Computed values

| crystal | symmetry | functional | result |
|---|---|---|---|
| Sr-Mg-Au compound Sr2Mg12Au7 | P-6 | r2SCAN meta-GGA | volume 21.6 Å³ per atom |
| Pt4GaSn | P4/mmm | r2SCAN meta-GGA | states at Fermi level with spin-orbit coupling 0.32 per eV per atom |
| iridium molybdenum silicide Ir2MoSi | P4/mmm | r2SCAN meta-GGA | computed band gap 0.00 eV |
| C17H12N2O3 | Cc | r²SCAN + spin-orbit coupling | valence spin splitting 0.00 meV; conduction spin splitting 0.00 meV |
| Y-Cu-Au-Al compound YCu2Au4Al | R-3m | r2SCAN meta-GGA | states at the Fermi level per eV per atom of its element (Y 4d) 0.83; states at the Fermi level per eV per atom of its element (Cu 3d) 0.099; states at the Fermi level per eV per atom of its element (Au 5d) 0.078; states at the Fermi level per eV per atom of its element (Al 3p) 0.46 |
| strontium lanthanum bismuth nitride Sr2La4Bi3N2 | I4/mmm | r²SCAN+rVV10 | mean Bader charge (Sr) 1.41 e; mean Bader charge (La) 1.53 e; mean Bader charge (Bi) -1.79 e; mean Bader charge (N) -1.80 e |
| MgRu2O6 | P321 | r2SCAN meta-GGA | electrons per atom (filled shells, Ru 4d) 5.6; band centre from the Fermi level (filled shells, Ru 4d) -4.56 eV; electrons per atom (filled shells, O 2p) 4.9; band centre from the Fermi level (filled shells, O 2p) -3.96 eV |
| Hf-Pd-Zn compound HfPd8Zn2 | C2/m | r2SCAN meta-GGA | quadrupole coupling size (Zn) 5.37 MHz; highest NQR line (Zn) 1.59 MHz |